## cubic ordered Zn<sub>0.25</sub>Cd<sub>0.75</sub>Te (P-43m), -1.2% uniaxial strain along [110]
PBE results
calculated bandgap energy: 0.64 eV

## dreyerite (BVO), +2.4% uniaxial strain along [110], other dimensions held
LDA results
calculated bandgap energy: 2.59 eV

## trigonal C<sub>2</sub>NbSi (P3m1), P3m1 order with 38% unlike pairs
optB88-vdW results
calculated bandgap energy: 0.00 eV

## Ti3Pt2NiGe3 (I-4m2), +3.6% biaxial strain in the (001) plane, other dimensions held
PBE results
calculated bandgap energy: 0.65 eV

## cubic AgBa<sub>2</sub>Sb (Fm-3m), +0.5% biaxial strain in the (110) plane
HSE06@PBE results
calculated bandgap energy: 0.50 eV

## tetragonal Cl<sub>4</sub>CsSc (P4<sub>2</sub>/nmc), +2% biaxial strain in the (001) plane
HSE06 results
calculated bandgap energy: 6.26 eV

## BaPbZr2O6 (Fm-3m)
PBEsol results
calculated bandgap energy: 2.93 eV

## hexagonal InO<sub>3</sub>Sc (P6<sub>3</sub>/mmc), on the lattice of InGaO3
HSE06 results
calculated bandgap energy: 4.65 eV

## HfTi3O8 (P2/m)
LDA results
calculated bandgap energy: 1.97 eV

## orthorhombic ordered Ge<sub>0.5</sub>Si<sub>0.5</sub>O<sub>2</sub> (Cmmm), +0.8% uniaxial strain along [100]
HSE06@PBE results
calculated bandgap energy: 5.00 eV

## Sc3AlN4 (Pmmm), +1.5% biaxial strain in the (100) plane, other dimensions held
HSE03 results
calculated bandgap energy: 1.20 eV

## NbO<sub>4</sub>V, two-dimensional structure
PBE results
calculated bandgap energy: 0.00 eV

## monoclinic Al<sub>5</sub>As<sub>7</sub>GaIn (Cm), +2% uniaxial strain along [010]
vdW-DF-C09 results
calculated bandgap energy: 1.09 eV

## Al4Sb3As (P-43m)
PBE+SOC results
calculated bandgap energy: 0.66 eV

## monoclinic S<sub>4</sub>SnTi (Pc), +1.2% biaxial strain in the (001) plane
PBE results
remark: doubtful: so small a gap may close between the k-points
calculated bandgap energy: 0.04 eV

## arsenopyrite-type RuSSb, +1.5% uniaxial strain along [010]
HSE06@PBE results
calculated bandgap energy: 1.60 eV